ωB97X-D3(BJ) gives gaseous CuH(dmap)⁻ (singlet, anion of: (1-dimethylamino-2-propoxo)hydridocopper) a vibrational zero-point energy of 4.793 eV.